According to DFT-PBEsol, the band of the antisymmetric deformation of CH3 bonded to N (mixed with the umbrella of CH3 bonded to N; the higher in wavenumber of 2 such; 15 modes per cell) at the reacting site after the step Hf(NMe2)4 → Hf(NMe2)3* + NMe2* on clean Ru(0001) (cell area 1.0 nm²) (remark: not checked against measurements; the product may have lower forms) has an integrated IR absorption intensity per cell, polarised along the surface normal of 11 km/mol.
At the DD-PBE0 on HSE06 geometries level, Zn on In's site in InGaZnO4 (space group P2/m) (Ga and Zn ordered in rows, charge 0, spin 1/2, on the In site with 6 O at a mean 2.19 Å, about C2h symmetry, nucleus: In with 6 O at 2.16 to 2.23 Å, 2.18 Å from the atom with the most spin, mean of 4 alike) (remark: the isotropic part lacks core polarization) shows a ¹¹⁵In isotropic hyperfine constant of -36.6 MHz and an anisotropic ¹¹⁵In hyperfine interaction constant b (A∥ = a + 2b) of -0.32 MHz.
At the DFT-r2SCAN level, a Ga atom (neighbours O at 1.84, 1.85, 1.85 and 1.90 Å; nearest metal Ga at 2.82 Å; 2.01 Å from the defect) at an O vacancy (charge +2; the missing O was bonded to 3 Ga; nearest metals Ga at 2.0 Å, Ga at 2.1 Å, Ga at 2.7 Å, Ga at 3.0 Å and Ga at 3.0 Å) in amorphous Ga2O3 (a-Ga2O3) (remark: such values missed their lab check; a learned potential made the glass) shows a ⁷¹Ga NMR quadrupolar coupling parameter C_Q of 31.1 MHz and an EFG tensor asymmetry of 0.62.
According to r2SCAN+SOC, BaNiO3-type barium titanium trisulfide (cell and coordinates from the r²SCAN meta-GGA) (remark: its Fermi surface is small, so slight doping could change this greatly; it has a gap, or nearly one, in some functional, so may be no metal) has a ρλ along the a axis at constant λ of 548 ×10⁻¹⁶ Ω m², a (ρ₀λ)_c, constant mean free path of 459 ×10⁻¹⁶ Ω m² and a ρλ product (constant mean free path, from the direction-averaged conductivity) of 515 ×10⁻¹⁶ Ω m².
At the DFT-HSE06 level, O-site F paired with the H interstitial (F_{O}–H_{i}) in alpha-quartz silicon(IV) oxide (space group P3_221) (charge +1, spin 1/2, about C1 symmetry, nucleus: F with 2 Si at 1.73 to 1.79 Å, part of the defect, 3.77 Å from the atom with the most spin) (remark: this charge is never the stable one; in a test radical the isotropic part was over 25% off the all-electron value) shows a ¹⁹F isotropic hfc constant of 3.13 MHz and an anisotropic ¹⁹F hyperfine constant b (A∥ = a + 2b) of 1.40 MHz.
At the rev-vdW-DF2 level, the WCl5 adsorption complex on clean Mo(110) (coverage 0.89 per nm², reacted: split into WCl (on Mo) and 4 × Cl (on Mo), 4 W-Cl bonds opened) (remark: the same calculation in r2SCAN+rVV10 missed its lab check; other products may be lower) shows an adsorption energy with surface reaction, referenced to the gas-phase molecule (exothermic negative) of -7.88 eV.
At the r2SCAN+rVV10 level, a polar o-phase (Pca21) ZrO2 (101) film with 8 layers of metal ions and vacuum on both sides (P_s along c, 1 × (F⁻ adsorbed on the + face, F replacing O on the − face) per cell of area 37 Å²) (remark: not checked against measurements) shows an out-of-plane distance between metal-ion layers 1 and 2, numbered from the positively poled face of 1.674 Å, an out-of-plane distance between metal-ion layers 2 and 3, numbered from the positively poled face of 1.838 Å, an out-of-plane distance between metal-ion layers 3 and 4, numbered from the positively poled face of 1.832 Å, an out-of-plane distance between metal-ion layers 4 and 5, numbered from the positively poled face of 1.837 Å, an out-of-plane distance between metal-ion layers 5 and 6, numbered from the positively poled face of 1.794 Å and an out-of-plane distance between metal-ion layers 6 and 7, numbered from the positively poled face of 1.934 Å.
According to r2SCAN+rVV10, one Ni atom on free-standing monolayer 1H-MoTe2 with one Mo vacancy (where it lands, in a periodic sheet of 62 atoms) (remark: the spin state depends on the k-mesh) has an E_HOMO − E_vac (atom side) of -4.81 eV and an E_LUMO vs. vacuum level on the side with the atom of -4.45 eV.
At the RPBE//rev-vdW-DF2 level, CH3I on Al-terminated γ-TiAl(110) (remark: the same calculation in rev-vdW-DF2 missed its lab check) shows a binding energy to the surface (negative if bound) of -0.01 eV and a formation energy relative to CH4(g), HI(g) and H2(g) of 0.73 eV.
At the ωB97M-V//r2SCAN+rVV10 level, the reaction O-H* + Ru(tmm)(CO)3 → O-Ru(CO)3(tmm·H)* (Ru(tmm)(CO)3 = tricarbonyl(trimethylenemethane)ruthenium) at a full inhibitor layer of 3-hexyne (bound by hexyne + H* → C6H11*; 2.5 per nm²) on amorphous HfO2 with 6.7 OH per nm² (1.19 nm² cell) (remark: not checked against measurements; one patch of a glass that a learned potential made) shows a transition-state level, with the zero of energy at the separated reactants of 2.06 eV, a transition-state energy relative to the adsorbed state of 2.70 eV, a shift of the transition-state energy by the inhibitor, inhibited less uninhibited surface, each at its best site of 1.51 eV and an energy change of reaction from isolated reactants to adsorbed products of 0.46 eV.
At the PBE0-D3(BJ)//ωB97X-D3(BJ) level, the gas-phase ion-pair formation e⁻ + SnHEt → SnH⁻ + C2H5⁺ + e⁻ (remark: not checked against measurements) shows a minimum energy thermochemically required for the reaction at 0 K of 8.99 eV.
At the DFT (LDA) level, polar orthorhombic (Pca21) Hf0.5Zr0.5O2 with Y on 6.25% of the cation sites, Ge on 3.12% of the cation sites and compensating vacancies on 1.56% of the O sites (stress-free, one quasi-random Zr15Hf14Y2GeO63 cell, lowest unconstrained path found for polarization reversal in 32 formula units) (remark: not checked against measurements) shows a switching barrier E_b of 31.5 meV per formula unit.
According to PBEsol (partly with r2SCAN force constants) + T-matrix and Boltzmann transport, C-site O (O_{C}) in 4H-carborundum (space group P6_3mc) (4H, hexagonal carbon site, +2 charge state, defect density 1e20 cm⁻³, electron-phonon scattering neglected, isotropic average) (remark: the same calculation in r2SCAN missed its lab check on dopants that give free carriers; the defect's scattering is probably a little low) has a lattice thermal conductivity κ_L at 200 K of 435 W/(m·K), a lattice thermal conductivity κ_L at 400 K of 173 W/(m·K) and a lattice thermal conductivity κ_L at 600 K of 113 W/(m·K).
According to rev-vdW-DF2, Hf(NMe2)4 adsorbed on TiN(111), with a full layer of O in the places of the next N (0.68 intact molecules per nm²) (remark: an idealized termination; a bond of the surface opens) has a shortest N_ads–Ti_surf bond distance of 2.06 Å.
At the LC-ωPBE-D3(BJ)/SMD//B3LYP-D4 level, the aqueous cleavage of the B-O bond of B(OH)2-OSi(OH)3 (a cluster model of borosilicate glass) by H2PO4⁻ (3 further explicit waters, etchant at 1 mol/L, an alternative to the lowest path found, associative path) (remark: this method missed its lab check) shows a Δ‡G at 25 °C (greatest increase from the reactants or any preceding local minimum) of 41.5 kJ/mol.
At the DD-r2SCAN level, Sn on Ga's site next to a vacancy of Ga in wurtzite GaN (space group P63mc) (net spin 3 μB at charge +1 and 2 μB at charge 0) (remark: the spin is unsure; such values missed their lab check) shows an emission linewidth at 0 K for electron capture by the +1 charge state of 0.38 eV and an emission FWHM at 0 K for hole capture in charge state 0 of 0.39 eV.
According to DFT-HSE06, Si-site C paired with the H interstitial (C_{Si}–H_{i}) in zinc-blende SiGe (ordered alloy, paramagnetic S = 1/2 centre, net charge 0, ~C3v) has a total carbon spin population of 0.06 electrons, a total germanium spin population of 0.62 electrons, a total hydrogen spin population of 0.13 electrons and a total silicon spin population of 0.19 electrons.
According to ωB97M-V//r2SCAN+rVV10, the reaction Al(Me2amd)* + 2 F* → Al vacancy + AlF2(Me2amd)(g) (Me2amd = N,N'-dimethylacetamidinate) at a top Al atom (originally bonded to 2 O and 2 F) on amorphous Al2O3 with 7.2 F/nm² (1.11 nm² surface cell) (remark: not checked against measurements; one patch of a glass that a learned potential made; the surface is metastable, as it has a lower form) has a desorption energy of the etching product of 3.08 eV.
According to HISS + one-dimensional multiphonon theory with HSE06 coupling, an Au substitutional (Au_{Ge}) in alpha-germanium (overall spin moment 0 μB when the defect charge is +1, 1 μB when it is 0) (remark: the spin is unsure; from an extrapolated curve; such values missed their lab check badly, and real capture can be far faster) has a direct multiphonon hole capture cross-section at 300 K, charge state 0 of 2.7e-14 cm².
At the DFT-HSE06 level, wurtzite-type Al0.67Sc0.33N containing Ti at 12.5% of cation sites and charge-balancing cation vacancies at 4.17% of cation sites (no applied stress, one SQS realization with cell contents Al24Sc16Ti6N48, uniformly poled (one domain)) (remark: not checked against measurements) shows a piezoelectric tensor element e33 of 3.56 C/m², a piezoelectric tensor element e31 of -0.62 C/m², a piezoelectric tensor element e15 of -0.09 C/m² and a piezoelectric stress constant e31,f of a clamped thin film of -4.00 C/m².
According to PBEsol ΔSCF on HSE06 geometries, an N atom (bonded to 3 Si at 1.64 to 1.80 Å; 2.9 Å from the defect's centre; 4.3 Å into the amorphous Si3N4 from the interface at the Ga face (0001) of GaN) at an N vacancy (charge +1; 5.1 Å into the amorphous Si3N4 from the interface at the Ga face (0001) of GaN) in a stack of GaN/Si3N4 heterostructure formed on the polar surfaces of GaN (remark: atoms' shifts narrowly missed their lab check; one small model of the interface; includes a wider rearrangement of the stack; atoms move off their sites; includes this model's interface dipole) has a final-state contribution to the N 1s binding-energy shift relative to the mean line inside defect-free GaN of 0.67 eV.
At the ωB97M(2)//PBE0-D3(BJ) level, the gas-phase reaction Al(CH3CH(CH2)CH3)Br2 → Al(CH3CH(CH2)CH3)Br + Br (remark: not checked against measurements) shows a heat of reaction, ΔH, at 298 K of 426.5 kJ/mol.
According to HSE06 on r2SCAN geometries, an O atom (bonded to 2 Ga and 1 Zn; 3.44 Å from the defect) at an O vacancy holding two H (charge +2; as one H on metal and a hydroxyl; the missing O was bonded to 2 Ga and 1 Zn; nearest metals Ga at 1.4 Å, Zn at 1.9 Å, Ga at 2.3 Å, Zn at 3.6 Å and Zn at 3.6 Å) in amorphous ternary oxide containing gallium and zinc in a mole ratio of 1 to 5 (remark: such values missed their lab check; a learned potential made the glass; includes a lasting rearrangement of the glass) has a ¹⁷O quadrupole coupling constant (C_Q) of 6.02 MHz.
According to r2SCAN+rVV10, polar o-Hf0.5Zr0.5O2 with 6.25% of the cations replaced by Sr and 3.12% of the O sites left vacant as compensation ((001) film, -2% biaxial strain, Hf15Zr15Sr2O62 SQS cell, single domain, axis 1 = long axis, axis 3 ∥ P (fluorite reference)) (remark: not checked against measurements; functionals disagree widely) has an effective piezoelectric coefficient d33,f of a clamped film along the film normal of -2.90 pm/V.